Simulation summary

ScCoSi (Pnma, orthorhombic) (-0.75% uniaxial strain along [100]) was studied in DFT (PBEsol), where its longest Sc bond length in the first coordination shell equals 3.285 angstrom and its ⟨ε⊥⟩ equals 0.230 %.

Within DFT (PBE), Y2Sc3N5 (C2/m) (-0.75% biaxial strain in the (001) plane) is found to have a longest Sc bond length in the first coordination shell of 2.354 angstrom and a lattice strain perpendicular to the (001) planes of 0.393 %.